Calculated properties

According to LDA, a two-dimensional crystal of Si3GeC2O4 (C2) (1 layer) has a computed band gap of 2.1 eV. According to PBE, CsLiCrO4 (cesium lithium chromium oxide) (F-43m) has a computed band gap of 2.9 eV.